Simulation summary

crystal	symmetry	theory	ΔEf [eV atom⁻¹]
MnPd2Sb	Pm-3m	PET-OMat-S (machine-learned potential)	-0.28